r2SCAN+rVV10 predicts that orthorhombic Ba2MnP2 (Ibam, No. 72) has a mean net atomic charge of Ba from Bader analysis of 1.30 e, a mean net atomic charge of Mn from Bader analysis of 0.81 e and a mean net atomic charge of P from Bader analysis of -1.70 e. r2SCAN+U shifted to the HSE06 gap predicts that orthorhombic MnGaF5 (Immm, No. 71) has a static refractive index n(0) of 1.45, an electronic part of the relative permittivity (εel) of 2.11, a n at 589 nm of 1.46, a zero-frequency electronic birefringence Δn(0) of 0.015, a 589 nm birefringence of 0.016 and a V-number of 78.